Simulation summary

crystal	system	method	remark	O 1s XPS binding energy shift (initial-state approximation) referenced to the mean of all O sites in the defect-free film [eV]	initial-state O 1s core-level shift (CLS) from the same atom's binding energy in the pristine structure [eV]
amorphous Ga-Zn oxide (Ga:Zn = 1:5)	O atom (bonded to 1 Ga and 2 Zn; 3.59 Å from the defect) at an O vacancy holding one H (charge -1; as H on metal; the missing O was bonded to 4 Zn; nearest metals Zn at 1.6 Å, Zn at 1.8 Å, Zn at 2.1 Å, Zn at 2.3 Å and Zn at 3.1 Å)	DFT (r2SCAN)	not checked against measurements; a learned potential made the glass; it may ionize in a larger cell; metals trap two of the electrons, and in HSE06 such forms are almost never as stable as charge +1; without the cell's charged background, about 0.2 eV higher per unit of positive charge; with the core hole its sign may differ	-0.11	0.13
a-In-Zn-O (cation ratio In:Zn = 5:1)	O atom (bonded to 4 In; 2.97 Å from the defect) at an O vacancy holding one H (charge +1; as H on metal; the missing O was bonded to 3 In; nearest metals In at 1.9 Å, In at 2.0 Å, In at 2.1 Å, In at 3.6 Å and In at 3.7 Å)	DFT (r2SCAN)	not checked against measurements; a learned potential made the glass; without the cell's charged background, about 0.2 eV higher per unit of positive charge; with the core hole its sign may differ	0.26	0.17
amorphous In-Ga oxide (In:Ga = 2:1)	O atom (bonded to 2 In and 1 Ga; 2.85 Å from the defect) at an O vacancy (charge +2; the missing O was bonded to 2 In and 1 Ga; nearest metals Ga at 2.0 Å, In at 2.3 Å, In at 2.5 Å, Ga at 2.7 Å and In at 3.0 Å)	DFT (r2SCAN)	not checked against measurements; a learned potential made the glass; without the cell's charged background, about 0.2 eV higher per unit of positive charge; with the core hole its sign may differ	-0.08	0.14
amorphous In-Ga-Zn oxide (In:Ga:Zn = 2:1:2)	O atom (bonded to 2 In and 2 Zn; to 2 In, 1 Ga and 1 Zn without the defect; 2.41 Å from the defect) at an O vacancy (charge 0; the missing O was bonded to 1 In and 3 Zn; nearest metals Zn at 1.5 Å, In at 1.9 Å, Zn at 2.3 Å, Zn at 2.5 Å and Zn at 3.7 Å)	DFT (r2SCAN)	not checked against measurements; a learned potential made the glass; with the core hole its sign may differ	-0.49	-0.26